Calculated properties

We ran r2SCAN+U on (H3O)K2UO2(C2O4)2(HSeO3)·H2O [#2] and found that its field gradient Vzz (U) is 110 ×10²¹ V/m², its field gradient's asymmetry (U) is 0.09, its field gradient Vzz (Se) is -36.7 ×10²¹ V/m² and its field gradient's asymmetry (Se) is 0.25.
When Y2Ta2GeSi [#99] is calculated with r²SCAN, the mean interband ε2 from 800 to 2500 nm is 19.
When Y2Ni3AgGe4 [#115] is calculated with r²SCAN, the reflectance (450 nm) is 44 %, the reflectance (550 nm) is 43 %, the reflectance (633 nm) is 50 % and the reflectance (650 nm) is 52 %.
We ran r²SCAN on Ag2CuTeS4 [#82] and found that its resistivity times mean free path along worst axis is 70.8 ×10⁻¹⁶ Ω m².